Computed values

[r²SCAN+D4] rhombohedral LiS2Sb (R-3), (01-12) slab: surface energy = 0.3 J/m²
[r²SCAN] triclinic Ga7InMg4Te16 (P1), (010) slab (remark: may be polar): surface energy = 0.4 J/m²
[r²SCAN] tetragonal CLa3Sb (P4/mbm), (001) slab: surface energy = 0.6 J/m²
[r²SCAN] orthorhombic NaO4SiY (Pnma), (001) slab: surface energy = 1.0 J/m²
[r²SCAN] orthorhombic Cl2GeSe (Pna21), (001) slab: surface energy = 0.0 J/m²
[r²SCAN] orthorhombic Na2O7W2 (Cmce), (010) slab: surface energy = 0.6 J/m²
[r²SCAN] rhombohedral In3Pd3RhZn (R-3m), (01-12) slab: surface energy = 1.1 J/m²
[r²SCAN] Ca2Ir5Ga2 (R-3m), (11-29) surface: surface energy = 1.6 J/m²
[GGA-PBEsol] tetragonal KMo4O6 (P4/mbm), (210) slab: surface energy = 1.1 J/m²
[r²SCAN] trigonal ClLaN2Sr2 (P-3m1), (01-13) slab: surface energy = 0.6 J/m²
[r²SCAN+rVV10] tetragonal In2SbTe (P4/mmm), (110) slab: surface energy = 0.4 J/m²
[r²SCAN] monoclinic ordered OsGe0.5Si0.5 (P21), (101) slab: surface energy = 2.0 J/m²